First-principles data

Compound	Symmetry	Theory	Result
Rh4BaNaAs4	No. 65	r2SCAN+rVV10	formation energy from the elements -0.8 eV per atom
NbHg3F6	No. 162	r2SCAN	minimum plasma frequency over polarization directions 0.07 eV; solar absorption efficiency of a flat surface 35 %
Y2Pd6B	P4/mmm	r2SCAN	density ρ 9.36 g/cm3; energy relative to the most stable decomposition products 48 meV/atom; E_coh 5.14 eV per atom; D(EF) 0.39 per eV per atom
K2SbAsSe4	No. 5	HSE06	calculated lowest direct bandgap 1.99 eV